Within r2SCAN with spin–orbit coupling, monoclinic Ga2Se2S (Cc) is found to have a valence spin splitting of 11 meV, a conduction spin splitting of 0.00 meV and a conduction spin splitting coefficient α of 0.10 eV Å.
Gd3AsS2 (P-3m1) was studied in r2SCAN meta-GGA, where its net moment equals 0.0 μB per atom.
Within r2SCAN+rVV10, rhombohedral K3Ce3PuSe8 (R-3m) is found to have an electrons per atom (filled shells, Pu 5f) of 5.1, a band centre from the Fermi level (filled shells, Pu 5f) of -1.25 eV, an electrons per atom (filled shells, Se 4p) of 4.7 and a band centre from the Fermi level (filled shells, Se 4p) of -2.28 eV.
cubic MgZrRhZn (F-43m) was studied in r2SCAN meta-GGA, where its volume equals 17 Å³ per atom.
Within HSE06 hybrid DFT, TlSr2ScO5 (Ima2) is found to have a calculated least direct gap of 2.38 eV, a calculated band gap with spin-orbit coupling of 2.41 eV and a calculated least direct gap with spin-orbit coupling of 2.41 eV.
rocksalt thulium antimonide was studied in r2SCAN+rVV10, where its unscreened plasma energy of free electrons equals 2.43 eV, its lowest plasmon equals 15.67 eV, its sunlight absorbed by an opaque piece equals 60 %, its daylight through a 10 nm film equals 35 % and its mean interband ε2 from 800 to 2500 nm equals 7.8.
Within r2SCAN meta-GGA, hexagonal Sc3Mg3IrGe2 (P-62m) is found to have a states at Fermi level with spin-orbit coupling of 0.47 per eV per atom.
rhombohedral LaSc5 (R32) was studied in r2SCAN meta-GGA, where its states at the Fermi level per eV per atom of its element (La 5d) equals 1.00, its states at the Fermi level per eV per atom of its element (La 4f) equals 0.17 and its states at the Fermi level per eV per atom of its element (Sc 3d) equals 1.24.
triclinic K5Ti2F12 (P1) was studied in HSE06 hybrid DFT, where its calculated band gap equals 1.3 eV.
Within r2SCAN meta-GGA, orthorhombic Ti2Ni2Sn (Cmmm) is found to have an energy of formation of -0.4 eV per atom.
orthorhombic lanthanum ferrite (Imma) was studied in r2SCAN+U, where its mean Bader charge (La) equals 2.15 e, its mean Bader charge (Fe) equals 1.89 e and its mean Bader charge (O) equals -1.35 e.
Within r2SCAN meta-GGA, orthorhombic Sc3Sn7 (Cmmm) is found to have a states at Fermi level with spin-orbit coupling of 0.35 per eV per atom.
rhombohedral MgZrP2 (R-3m) was studied in r2SCAN meta-GGA (remark: metallic, and in good metals electrons carry most of the heat), where its bulk over shear modulus equals 1.73, its longitudinal sound speed equals 6.56 km/s, its transverse sound speed equals 3.75 km/s, its mean sound speed equals 4.17 km/s, its Debye temperature equals 464 K and its minimum lattice thermal conductivity equals 1.1 W/(m K).
Within r2SCAN+rVV10 shifted to the HSE06 gap, BiInSeS2 (P21/m) is found to have a calculated onset above band gap of 0.35 eV, an onset of direct absorption at 10 per μm of 2.48 eV, a direct absorption at 589 nm of 0.77 per μm and an efficiency of an ideal solar cell 0.5 μm thick by direct absorption of 17.8 %.
hexagonal Ta4MoS8 (P6_3/mmc) was studied in r2SCAN meta-GGA, where its sizes of spin moments (with spin-orbit coupling, Mo) equals 1.51 μB.
Within r2SCAN+U+rVV10, monoclinic NaMnSn2Cl8 (P2/m) is found to have a plasma frequency of 1.41 eV, a rms Fermi velocity of 2.68 ×10⁵ m/s, a resistivity times mean free path of 71.2 ×10⁻¹⁶ Ω m², a lowest plasma frequency of 0.23 eV, a highest plasma frequency of 2.20 eV and a resistivity times mean free path along best axis of 30.2 ×10⁻¹⁶ Ω m².